Computed values

Co2GaV (Fm-3m); GGA-PBEsol; DOS within ~0.4 eV of E_F: 0.719 states/eV per atom; DOS spin polarization near E_F: 42.34 %; maximum atom-resolved spin moment: 0.916 Bohr magnetons
Hf3PtCu2Zn3 (P-62m), Cd substituting for Zn, 16.7% Cd; SG4; DOS within ~0.4 eV of E_F: 0.688 states/eV per atom
Al4MoNbPt2 (Pmm2); HSE; DOS within ~0.4 eV of E_F: 0.463 states/eV per atom
Co3NiPt2Si3 (P3m1), substitutional Bi on the Si site (next to 7 Co and 1 Pt), substituted fraction x = 1/12; r2SCAN-L; DOS within ~0.4 eV of E_F: 0.645 states/eV per atom
RhYZn (P31m), neutral Rh on the Y site, 27-site supercell; HSE; DOS within ~0.4 eV of E_F: 0.360 states/eV per atom
Ag2F5 (P-1), substitutional Hg on the Ag site (site 3 of 4), substituted fraction x = 1/8; GGA-PBEsol; DOS within ~0.4 eV of E_F: 0.258 states/eV per atom
AsRh5Ti (P4/mmm), substitutional Ir on the Rh site (11-fold site), substituted fraction x = 1/20; HISS; DOS within ~0.4 eV of E_F: 0.445 states/eV per atom
CCo2MgRu (P4/mmm), neutral Mg on the Co site, 30-site supercell; HSE; DOS within ~0.4 eV of E_F: 0.254 states/eV per atom; DOS spin polarization near E_F: -26.37 %; net μ_spin per cell: 11.99 Bohr magnetons; maximum atom-resolved spin moment: 1.693 Bohr magnetons
MgScZn3 (P21/m); r2SCAN+D3(BJ); DOS within ~0.4 eV of E_F: 0.464 states/eV per atom
AsB2Ta3 (P63/mmc), neutral Ta self-interstitial, 36-site supercell; GGA-PBEsol; DOS within ~0.4 eV of E_F: 0.296 states/eV per atom
C5Ta2W3 (P-6m2), substitutional Nb on the Ta site, 25% Nb substitution; GGA-PBEsol; DOS within ~0.4 eV of E_F: 0.415 states/eV per atom
Ag9Sr3Zn2 (Immm); HSE; DOS within ~0.4 eV of E_F: 0.334 states/eV per atom
Te6Zr5 (P-3m1), substitutional Cl on the Te site (site 1 of 3), substituted fraction x = 1/18; r2SCAN+SOC; DOS within ~0.4 eV of E_F: 0.563 states/eV per atom
BiP2Te3Y6 (P-1); r2SCAN+SOC; DOS within ~0.4 eV of E_F: 0.324 states/eV per atom
Y3InO (P63/mmc), La substituting for Y, 16.7% La; LDA; DOS within ~0.4 eV of E_F: 0.826 states/eV per atom
As4Ca2Cu3Mg (P-4m2); r2SCAN+rVV10; DOS within ~0.4 eV of E_F: 0.125 states/eV per atom